Simulation summary

Task: estimate the r²SCAN ΔSCF result for a Zn atom (neighbours O at 1.93, 1.96, 2.17 and 2.38 Å; H at 1.66 Å; nearest metal In at 2.65 Å; 1.66 Å from the defect) at an O vacancy with one H 3.0 Å away (charge -1; as H on metal; the missing O was bonded to 1 In, 1 Ga and 1 Zn; the metals nearest to the vacant site are Zn at 1.6 Å, In at 2.0 Å, Ga at 2.5 Å, Zn at 3.1 Å and Zn at 3.5 Å) in amorphous InGaZnO4 generated with a cooling rate of 270 K/ps (remark: not checked against measurements; a learned potential made the glass; it may ionize in a larger cell; metals trap two of the electrons, and in HSE06 such forms are almost never as stable as charge +1; includes a lasting rearrangement of the glass; without the cell's charged background, about 0.2 eV higher per unit of positive charge).
Answer: Zn 2p BE shift vs. mean Zn BE of the defect-free film 0.23 eV

Q: What does HSE06 ΔSCF on r²SCAN geometries give for a Zn atom (with a share of the trapped electrons; neighbours O at 1.99, 2.03 and 2.13 Å; nearest metal Ga at 2.47 Å; 2.48 Å from the defect) at interstitial H (charge -1; as a hydroxyl; nearest metals Zn at 2.4 Å, Ga at 2.4 Å, Zn at 2.5 Å, Zn at 2.7 Å and Zn at 2.7 Å) in amorphous Ga-Zn oxide (Ga:Zn = 1:5) (remark: not checked against measurements; a learned potential made the glass; metals trap two of the electrons, and in HSE06 such forms are almost never as stable as charge +1; includes a lasting rearrangement of the glass; without the cell's charged background, about 0.2 eV higher per unit of positive charge)?
A: The Zn 2p BE shift vs. mean Zn BE of the defect-free film is 0.02 eV.

Task: estimate the HSE06 ΔSCF on r²SCAN geometries result for a Zn atom (neighbours O at 2.04, 2.07, 2.09, 2.12 and 2.12 Å; nearest metal Zn at 2.99 Å) in amorphous In-Zn mixed oxide with a molar In-to-Zn ratio of 1:3 (sample 7, generated by quenching, no defect introduced) (remark: not checked against measurements; a learned potential made the glass).
Answer: Zn 2p BE shift vs. mean Zn BE of the defect-free film -0.04 eV

Task: estimate the HSE06 ΔSCF on r²SCAN geometries result for a Zn atom (neighbours O at 1.91, 1.92, 2.11 and 2.11 Å; nearest metal Ga at 2.77 Å) in amorphous Ga-Zn mixed oxide with a molar Ga-to-Zn ratio of 1:1 (sample 4, generated by quenching, no defect introduced) (remark: not checked against measurements; a learned potential made the glass).
Answer: Zn 2p BE shift vs. mean Zn BE of the defect-free film 1.11 eV